formula, symmetry, system, method, remark, surface energy per unit area [J/m^2], experiment
Rh4Co, C2/m, "(001) surface, 11.2 Å film", LDA, doubtful: it includes the strain energy of another functional's geometry, 3.06, -
Sc2InN3 (001), "Cmcm, No. 63", 9.1 Å thick layer, PET-OMAD-S+D3(BJ) (machine-learned potential), -, 1.68, -
Ta3W3Mo (11-20), "R3m, No. 160", 9.0 Å thick layer, MACE-MPA-0 (machine-learned potential), -, 2.92, -
CaCu3 (11-20), "R-3m, No. 166", 8.2 Å thick layer, PET-MAD-S 1.6 (machine-learned potential), -, 1.22, -
Au3Ag3Al2 (10-10), "P-62m, No. 189", 12.5 Å thick layer, LDA, doubtful: it includes the strain energy of another functional's geometry, 1.58, -
CsHgBiF6 (11-20), "P312, No. 149", 12.5 Å thick layer, PBEsol, -, 0.17, -
Mg2ZnO3, Cmc21, "(110) surface, 9.8 Å film", HSE06, -, 1.25, -
Mg2Zr2Ti (110), "I4/mmm, No. 139", 4.3 Å thick layer, LDA, doubtful: it includes the strain energy of another functional's geometry, 1.43, -
AuAg2Sn (100), "I-4m2, No. 119", 8.6 Å thick layer, r2SCAN+rVV10, -, 1.02, -
Sr2CoCuP2 (11-20), "P-6m2, No. 187", 5.9 Å thick layer, r²SCAN, -, 0.96, -
tetragonal TlS, I4/mcm, "(101) surface, 5.1 Å film", LDA, doubtful: it includes the strain energy of another functional's geometry, 0.32, -
Al (aluminium), "R-3m, No. 166", "(11-20) surface, 11.4 Å thick layer", PET-OMat-S (machine-learned potential), -, 0.88, "Al (Fm-3m): mean surface energy 1.1 J/m² (300 K, approximate)"
Ta3W2Mo (11-20), "P3m1, No. 156", 9.1 Å thick layer, r2SCAN+SOC, doubtful: it includes the strain energy of another functional's geometry, 2.92, -
LiTaCoGa (110), "F-43m, No. 216", 6.2 Å thick layer, MACE-MPA-0 (machine-learned potential), -, 1.92, -
Sc4FeCo3, I4/mmm, "(100) surface, 10.8 Å film", PBEsol, -, 2.04, -
SrRh2Ga2 (100), "P4/nmm, No. 129", 6.5 Å thick layer, optB88-vdW, doubtful: it includes the strain energy of another functional's geometry, 1.26, -
MgZn4S4Se (100), "Imm2, No. 44", 3.9 Å thick layer, HSE06, -, 0.37, -
Ga2PSb, P3m1, "(11-20) surface, 6.1 Å film", LDA, doubtful: it includes the strain energy of another functional's geometry, 0.62, -
La2Zn3Al6 (10-10), "P-62m, No. 189", 13.4 Å thick layer, HSE06, doubtful: it includes the strain energy of another functional's geometry, 1.35, -
Sc5IrNi4, P4/mmm, "(110) surface, 6.6 Å film", PBEsol, -, 1.61, -
HfW3C4 (010), "C2/m, No. 12", 7.8 Å thick layer, MACE-MPA-0 (machine-learned potential), -, 2.28, -
IrPTe (001), "P2_1/c, No. 14", 6.0 Å thick layer, optPBE-vdW, -, 0.99, -
SrCuAs, P-6m2, "(11-20) surface, 10.4 Å film", LDA, doubtful: it includes the strain energy of another functional's geometry, 1.04, -
EuCd2Sb2, P-3m1, "(0001) surface, 14.9 Å film", PBEsol+SOC, -, 0.43, -